HSE06 hybrid DFT predicts that Sn3SSe2Te3 [P3m1] has a calculated band-gap energy of 0.0 eV.
GGA-PBEsol gives monoclinic BaSnCuSe₃ [P2₁/m] (-1% (010) biaxial strain) a calculated band-gap energy of 0.0 eV.
N12-SX gives Y2TaN3O [Immm] a calculated band-gap energy of 1.3 eV.
HISS predicts that orthorhombic ZrSn₅Ga₂O₂ [Amm2] has a calculated band-gap energy of 0.0 eV.
r2SCAN meta-GGA gives orthorhombic NiIr₂Cu₅ [Pmmm] a calculated band-gap energy of 0.0 eV.
HSE06 hybrid DFT gives rhombohedral potassium hexachlorocadmate (K₄CdCl₆) [R-3c] (-3% (0001) biaxial strain) a calculated band-gap energy of 5.4 eV.
HSE06 hybrid DFT gives L12 Ni₃Ge a calculated band-gap energy of 0.0 eV.
r2SCAN meta-GGA predicts that cubic Mg₆TiO₈ [Fm-3m] has a calculated band-gap energy of 4.1 eV.
evGW0@r²SCAN gives tetragonal Ca₂AgCuS₂F₂ [P-4m2] a calculated band-gap energy of 2.4 eV.
Measurements on unstrained CeSi (FeB type, Pnma) find a band gap of 0 eV (a metal, no gap). GGA-PBEsol predicts that CeSi [Pnma] (-0.8% uniaxial strain along [010]) has a calculated band-gap energy of 0.0 eV.
HSE06 hybrid DFT predicts that rhombohedral CoSnF₆ [R-3] has a calculated band-gap energy of 4.0 eV.
GGA-PBEsol predicts that tetragonal Zr₄TaN₄ [I4/m] (+3% biaxial (001) strain at constant perpendicular cell length) has a calculated band-gap energy of 0.0 eV.
mBJ gives Cs2NaFeClF5 [I4mm] a calculated band-gap energy of 3.3 eV.
In the lab, unstrained GeO2 (amorphous) shows an optical gap of 5.63 eV. evGW0@r²SCAN gives alpha-cristobalite germania ([110] axis strained by -2.4%, remaining dimensions unchanged) a calculated band-gap energy of 6.7 eV.
HSE06 hybrid DFT predicts that monoclinic Mg₂CdSnSe₄ [C2] has a calculated band-gap energy of 0.0 eV.
GW (G0W0 from r²SCAN) predicts that trigonal MgPbZn₄Te₆ [P3m1] has a calculated band-gap energy of 1.3 eV.